Computed values

1. an extra Bi atom in amorphous Ta40W35Si25, relaxed from the largest voids, mean over sites: r2SCAN meta-GGA (remark: a learned potential made the glass) Bader charge of Bi (at the easiest hop's saddle) -0.36 e, Bader volume of Bi (at the easiest hop's saddle) 22.2 Å³, magnetic moment of Bi (at the easiest hop's saddle) 0 μB, distance from Bi to its nearest atom (at the easiest hop's saddle) 2.69 Å
2. Ir in Fm3̄m, vacancy-assisted Bi migration, replacing iridium, with an iridium-site vacancy as its partner: r2SCAN meta-GGA Bader charge of Bi (at the transition state) 0.92 e, magnetic moment of Bi (at the transition state) 0 μB, relaxation volume (at the transition state) 6.3 Å³, shortest Bi-Ir distance (at the transition state) 2.69 Å